Computed values

At the scalar-relativistic r2SCAN level, a pair of neutral Li and C atoms in vacuum (lowest state identified, spin-unrestricted SCF) shows a net number of unpaired spins (0.25 Å apart) of 1, a net number of unpaired spins (0.3 Å apart) of 1, a net number of unpaired spins (0.35 Å apart) of 1, a net number of unpaired spins (0.4 Å apart) of 1, a net number of unpaired spins (0.45 Å apart) of 1 and a net number of unpaired spins (0.5 Å apart) of 1.
At the scalar-relativistic MP2 level, an isolated pair of neutral S and Ca atoms (lowest electronic state found, spin-unrestricted) (remark: unlike r2SCAN's) shows a net number of unpaired spins (0.7 Å apart) of 2, a net number of unpaired spins (0.8 Å apart) of 0.00 and a net number of unpaired spins (1.1 Å apart) of 0.00.
At the scalar-relativistic MP2 level, an isolated pair of neutral Cr and Hf atoms (lowest electronic state found, spin-unrestricted) (remark: less sure, as one determinant describes the pair poorly; unlike r2SCAN's) shows a net number of unpaired spins (1.6 Å apart) of 0.00 and a net number of unpaired spins (1.8 Å apart) of 0.00.
At the scalar-relativistic r2SCAN level, an isolated pair of neutral Kr and Mo atoms (lowest electronic state found, spin-unrestricted) shows a net number of unpaired spins (0.3 Å apart) of 2, a net number of unpaired spins (0.35 Å apart) of 0.00, a net number of unpaired spins (0.4 Å apart) of 0.00, a net number of unpaired spins (0.45 Å apart) of 0.00, a net number of unpaired spins (0.5 Å apart) of 2 and a net number of unpaired spins (0.6 Å apart) of 2.
According to scalar-relativistic r2SCAN, a pair of neutral Xe and Au atoms in vacuum (lowest state identified, spin-unrestricted SCF) (remark: spin-contaminated, so the true ground state's may differ) has a net number of unpaired spins (0.9 Å apart) of 1.
According to scalar-relativistic PBE0, a pair of neutral N and Sc atoms in vacuum (lowest state identified, spin-unrestricted SCF) (remark: the basis may hold a barely bound electron too tightly; unlike r2SCAN's) has a net number of unpaired spins (0.5 Å apart) of 2.
According to scalar-relativistic MP2, an isolated pair of neutral As and Rh atoms (lowest electronic state found, spin-unrestricted) (remark: unlike r2SCAN's) has a net number of unpaired spins (1.2 Å apart) of 0.00.
According to scalar-relativistic r2SCAN, a pair of neutral Kr and Re atoms in vacuum (lowest state identified, spin-unrestricted SCF) has a net number of unpaired spins (1.4 Å apart) of 3, a net number of unpaired spins (1.5 Å apart) of 3, a net number of unpaired spins (1.6 Å apart) of 3, a net number of unpaired spins (1.8 Å apart) of 3, a net number of unpaired spins (2 Å apart) of 5 and a net number of unpaired spins (2.2 Å apart) of 5.
According to scalar-relativistic r2SCAN, a pair of neutral Na and Ga atoms in vacuum (lowest state identified, spin-unrestricted SCF) has a net number of unpaired spins (0.45 Å apart) of 2, a net number of unpaired spins (0.5 Å apart) of 2, a net number of unpaired spins (0.6 Å apart) of 0.00, a net number of unpaired spins (0.7 Å apart) of 4, a net number of unpaired spins (0.8 Å apart) of 2 and a net number of unpaired spins (0.9 Å apart) of 2.
According to scalar-relativistic Hartree-Fock, a pair of neutral Ar and Ga atoms in vacuum (lowest state identified, spin-unrestricted SCF) (remark: unlike r2SCAN's) has a net number of unpaired spins (0.5 Å apart) of 3.
At the scalar-relativistic r2SCAN level, a pair of neutral F and Cs atoms in vacuum (lowest state identified, spin-unrestricted SCF) shows a net number of unpaired spins (1.8 Å apart) of 0.00 and a net number of unpaired spins (2 Å apart) of 0.00.
According to scalar-relativistic Hartree-Fock, an isolated pair of neutral S and Ta atoms (lowest electronic state found, spin-unrestricted) (remark: unlike r2SCAN's) has a net number of unpaired spins (1 Å apart) of 5, a net number of unpaired spins (1.1 Å apart) of 5, a net number of unpaired spins (1.2 Å apart) of 5, a net number of unpaired spins (1.3 Å apart) of 3, a net number of unpaired spins (1.8 Å apart) of 3 and a net number of unpaired spins (2 Å apart) of 3.
According to scalar-relativistic r2SCAN, an isolated pair of neutral Ne and Xe atoms (lowest electronic state found, spin-unrestricted) has a net number of unpaired spins (0.2 Å apart) of 2, a net number of unpaired spins (0.25 Å apart) of 2, a net number of unpaired spins (0.3 Å apart) of 2, a net number of unpaired spins (0.35 Å apart) of 2, a net number of unpaired spins (0.4 Å apart) of 2 and a net number of unpaired spins (0.45 Å apart) of 2.
At the scalar-relativistic r2SCAN level, an isolated pair of neutral Te and Bi atoms (lowest electronic state found, spin-unrestricted) shows a net number of unpaired spins (0.9 Å apart) of 1, a net number of unpaired spins (1 Å apart) of 1, a net number of unpaired spins (1.1 Å apart) of 1, a net number of unpaired spins (1.2 Å apart) of 1, a net number of unpaired spins (1.3 Å apart) of 1 and a net number of unpaired spins (1.4 Å apart) of 1.
According to scalar-relativistic r2SCAN, a pair of neutral Li and Cs atoms in vacuum (lowest state identified, spin-unrestricted SCF) has a net number of unpaired spins (1.4 Å apart) of 2, a net number of unpaired spins (1.5 Å apart) of 2, a net number of unpaired spins (1.6 Å apart) of 2, a net number of unpaired spins (1.8 Å apart) of 2, a net number of unpaired spins (2 Å apart) of 2 and a net number of unpaired spins (2.2 Å apart) of 0.00.
At the scalar-relativistic PBE0 level, a pair of neutral Ti and Re atoms in vacuum (lowest state identified, spin-unrestricted SCF) (remark: unlike r2SCAN's) shows a net number of unpaired spins (0.35 Å apart) of 1.
At the scalar-relativistic MP2 level, a pair of neutral Al and Y atoms in vacuum (lowest state identified, spin-unrestricted SCF) (remark: unlike r2SCAN's) shows a net number of unpaired spins (2 Å apart) of 0.00 and a net number of unpaired spins (2.2 Å apart) of 4.
At the scalar-relativistic r2SCAN level, an isolated pair of neutral Be and Ba atoms (lowest electronic state found, spin-unrestricted) shows a net number of unpaired spins (1 Å apart) of 2, a net number of unpaired spins (1.1 Å apart) of 2, a net number of unpaired spins (1.2 Å apart) of 2, a net number of unpaired spins (1.3 Å apart) of 2, a net number of unpaired spins (1.4 Å apart) of 2 and a net number of unpaired spins (1.8 Å apart) of 2.
According to scalar-relativistic r2SCAN, a pair of neutral B and Fe atoms in vacuum (lowest state identified, spin-unrestricted SCF) has a net number of unpaired spins (0.35 Å apart) of 1, a net number of unpaired spins (0.4 Å apart) of 1, a net number of unpaired spins (0.45 Å apart) of 1, a net number of unpaired spins (0.5 Å apart) of 1, a net number of unpaired spins (0.6 Å apart) of 1 and a net number of unpaired spins (0.7 Å apart) of 1.
According to scalar-relativistic r2SCAN, a pair of neutral O and W atoms in vacuum (lowest state identified, spin-unrestricted SCF) has a net number of unpaired spins (0.5 Å apart) of 0.00, a net number of unpaired spins (0.6 Å apart) of 0.00, a net number of unpaired spins (0.7 Å apart) of 0.00, a net number of unpaired spins (0.8 Å apart) of 2 and a net number of unpaired spins (0.9 Å apart) of 2.
According to scalar-relativistic r2SCAN, a pair of neutral Ta and W atoms in vacuum (lowest state identified, spin-unrestricted SCF) has a net number of unpaired spins (0.6 Å apart) of 1, a net number of unpaired spins (0.7 Å apart) of 1, a net number of unpaired spins (0.8 Å apart) of 1, a net number of unpaired spins (0.9 Å apart) of 1, a net number of unpaired spins (1 Å apart) of 1 and a net number of unpaired spins (1.1 Å apart) of 1.
At the scalar-relativistic CCSD(T) level, a pair of neutral Si and Cs atoms in vacuum (lowest state identified, spin-unrestricted SCF) (remark: unlike r2SCAN's) shows a net number of unpaired spins (1.1 Å apart) of 1 and a net number of unpaired spins (2.4 Å apart) of 1.
At the scalar-relativistic r2SCAN level, a pair of neutral Mo and Ir atoms in vacuum (lowest state identified, spin-unrestricted SCF) (remark: spin-contaminated, so the true ground state's may differ) shows a net number of unpaired spins (0.35 Å apart) of 1 and a net number of unpaired spins (0.4 Å apart) of 1.
At the scalar-relativistic MP2 level, a pair of neutral He and Ba atoms in vacuum (lowest state identified, spin-unrestricted SCF) (remark: unlike r2SCAN's) shows a net number of unpaired spins (0.1 Å apart) of 0.00, a net number of unpaired spins (0.2 Å apart) of 0.00, a net number of unpaired spins (0.25 Å apart) of 0.00, a net number of unpaired spins (0.3 Å apart) of 0.00, a net number of unpaired spins (0.7 Å apart) of 0.00 and a net number of unpaired spins (0.8 Å apart) of 0.00.
At the scalar-relativistic r2SCAN level, a pair of neutral Mn and Fe atoms in vacuum (lowest state identified, spin-unrestricted SCF) shows a net number of unpaired spins (1.3 Å apart) of 3, a net number of unpaired spins (1.4 Å apart) of 3, a net number of unpaired spins (1.5 Å apart) of 3, a net number of unpaired spins (2 Å apart) of 9 and a net number of unpaired spins (2.2 Å apart) of 9.
At the scalar-relativistic PBE0 level, a pair of neutral B and Al atoms in vacuum (lowest state identified, spin-unrestricted SCF) (remark: unlike r2SCAN's) shows a net number of unpaired spins (0.8 Å apart) of 0.00.
At the scalar-relativistic LDA level, a pair of neutral As and Te atoms in vacuum (lowest state identified, spin-unrestricted SCF) (remark: unlike r2SCAN's) shows a net number of unpaired spins (0.7 Å apart) of 1.
According to scalar-relativistic MP2, a pair of neutral V and Pt atoms in vacuum (lowest state identified, spin-unrestricted SCF) (remark: less sure, as one determinant describes the pair poorly; unlike r2SCAN's) has a net number of unpaired spins (1.8 Å apart) of 1.
According to scalar-relativistic r2SCAN, a pair of neutral Se and Pd atoms in vacuum (lowest state identified, spin-unrestricted SCF) (remark: spin-contaminated, so the true ground state's may differ) has a net number of unpaired spins (0.3 Å apart) of 0.00.
At the scalar-relativistic r2SCAN level, an isolated pair of neutral P and S atoms (lowest electronic state found, spin-unrestricted) shows a net number of unpaired spins (0.4 Å apart) of 3, a net number of unpaired spins (0.45 Å apart) of 3, a net number of unpaired spins (0.5 Å apart) of 3, a net number of unpaired spins (0.6 Å apart) of 1, a net number of unpaired spins (0.7 Å apart) of 1 and a net number of unpaired spins (0.8 Å apart) of 1.
According to scalar-relativistic LDA, a pair of neutral Ni and Ag atoms in vacuum (lowest state identified, spin-unrestricted SCF) (remark: unlike r2SCAN's) has a net number of unpaired spins (0.4 Å apart) of 1.
According to scalar-relativistic r2SCAN, a pair of neutral Ni and Ba atoms in vacuum (lowest state identified, spin-unrestricted SCF) has a net number of unpaired spins (0.8 Å apart) of 0.00, a net number of unpaired spins (0.9 Å apart) of 0.00, a net number of unpaired spins (1 Å apart) of 0.00, a net number of unpaired spins (1.1 Å apart) of 0.00, a net number of unpaired spins (1.2 Å apart) of 0.00 and a net number of unpaired spins (1.3 Å apart) of 0.00.